DFT results

Calculations on the BeTlCl3 (110) surface (C2/m) (13.6 Å film) with r²SCAN yield an ionisation energy of 7.21 eV. Calculations on Sc5Sb2As2S (Imm2) with rMS-RPBEl yield a computed bandgap energy of 0.00 eV. With r²SCAN+SOC, we obtain for the InAu3Sn3 (10-11) surface (R-3) (13.1 Å film) a work function of 4.45 eV. With r²SCAN, we obtain for the YWO4 (010) surface (C2/c) (5.5 Å film) (remark: doubtful: the cell's symmetry or starting geometry may have kept it from a lower structure) a DOS within ~0.2 eV of EF of 0.537 states/eV per atom.